When GaAlAsSb (space group R3m) (shear strain of +4.5% between the [11-20] and [0001] directions) is calculated with PBEsol0, the theoretical E_gap is 1.07 eV.

We ran PBEsol+DMFT on Mn2C (space group I4/mcm) and found that its largest local d moment surviving at long times in the paramagnet is 1.033 Bohr magnetons, its largest unscreened (instantaneous) d-shell local moment is 2.263 Bohr magnetons and its quasiparticle mass enhancement is 2.303.

When Mn2CoMoO6 (space group R3) is calculated with r2SCAN-L (remark: doubtful), the net spin moment is 0.50 μB/atom.

We ran SevenNet-l3i5 (machine-learned potential) on BaSr2Zn3O6 (space group C2) and found that its G_VRH is 30.62 GPa, its VRH-averaged elastic modulus E is 82.20 GPa, its highest Γ-point phonon frequency of the simulation cell is 586.2 1/cm, its alloy formation enthalpy from the P3121 parent compounds BaZnO2 and SrZnO2 is 0.216 meV per atom, its Poisson's ratio ν_H in the Hill approximation is 0.342 and its isotropic aggregate V_P is 5.003 km/s.

When beta-MoB (-0.8% (001) biaxial strain) is calculated with MACE-MPA-0 (machine-learned potential), the lowest zone-center optical phonon frequency (negative if imaginary) is 182.2 1/cm.

When GeB2ZrS3O3 (space group P1) is calculated with PBE0-1/3 (remark: without LO-TO splitting), the ω_max(Γ) is 1352 1/cm.

When CdHg4Se5 (space group Imm2) is calculated with PET-OMat-S (machine-learned potential), the lowest zone-center optical phonon frequency (negative if imaginary) is 21.22 1/cm.

We ran PET-OMAD-S (machine-learned potential) on SbAsN6 (space group R3) and found that its C44 is 64.40 GPa, its Poisson's ratio ν_H in the Hill approximation is 0.255, its isotropic aggregate V_P is 5.694 km/s, its speed of sound (shear waves, polycrystal) is 3.265 km/s and its Debye temperature (elastic) is 475.2 K.

We ran HSE06+D3(BJ) on Mo2ReSSe5 (space group Cm) (-1.6% (001) biaxial strain) and found that its DOS within ~0.2 eV of E_F is 0.276 states/eV per atom, its total energy per atom referenced to zero strain is 5.952 meV per atom and its mean in-plane stress σ_∥ (positive = tensile) is -3.455 GPa.

We ran r2SCAN+D3(BJ)-ATM on KRhTe2 (space group P-3m1) and found that its lowest zone-center optical phonon frequency (negative if imaginary) is 96.99 1/cm.

We ran LDA on NbIrCo (space group P6_3/mmc) (at p = 8 GPa) and found that its theoretical E_gap is 0.00 eV.

We ran PBEsol+DMFT on Ru2CuAl3 (space group P4/mmm) and found that its theoretical E_gap is 0.00 eV.

We ran GGA-PBEsol on Cu2NiPbO4 (space group P2/m) (remark: not the ground state) and found that its lowest zone-center optical phonon frequency (negative if imaginary) is 41.96 1/cm.

When LaAuCuGa (space group R3m) is calculated with GGA-PBEsol (remark: without LO-TO splitting), the ω_max(Γ) is 189 1/cm.

We ran HSE06 on CoPdNi4 (space group Cmmm) (biaxially strained by +2.25% in the (001) plane, cell otherwise fixed) (remark: doubtful: the cell isn't fully relaxed) and found that its theoretical E_gap is 0.00 eV.

We ran GGA-PBEsol on BeZnSe2 (space group Pmn21) and found that its ΔE_f is -0.72 eV per atom.